Simulation summary

With r²SCAN+U+rVV10, we obtain for RbCaMnI5 (C2/c) a Vzz at the Rb nucleus of 3.53 ×10²¹ V/m², a (Vxx − Vyy)/Vzz at the Rb site of 0.02, an abs(CQ) for Rb of 11.4 MHz, a highest ν_NQR(Rb) of 5.70 MHz, a Vzz at the Ca nucleus of -2.17 ×10²¹ V/m² and a (Vxx − Vyy)/Vzz at the Ca site of 0.25.

Calculations on Al2AmS4 (Cccm) with r2SCAN meta-GGA yield a magnetic moment at the Am site of 6.63 μ_B.

Calculations on ZrVO2Cl2 (Pmm2) with r²SCAN+U+rVV10 yield an in-plane electron mass of 3.6 m0, an electron DOS effective mass of 8.6 m0, an effective density of states for electrons at T = 300 K of 6.3e+20 per cm³, an energy offset of the next same-spin conduction band of 0.02 eV, a mh of 27 m0 and an effective hole mass in the layer plane of 18 m0.

With r²SCAN+rVV10, we obtain for C13H8O3S (C2/c) an electron effective mass along a direction 7° from [100] of 1.1 m0, a me* at 7° from the ab-plane normal of 9.5 m0 and a conduction-band effective mass along b of 24 m0.